Calculated properties

r2SCAN predicts that cleavage along a (111) plane doped with Hf at Cu sites in Cu [Fm-3m] (4.52 Hf per nm² or 1 per 4 primitive cells of the plane, neutral cell, cut between atomic planes 2.06 Å apart) (remark: this method missed its lab check) has a change in relaxed work of separation per Hf atom (bulk-to-surface segregation energy, negative if embrittling) of -0.51 eV and a relative change in relaxed work of separation with respect to the pure crystal of -11.7 %.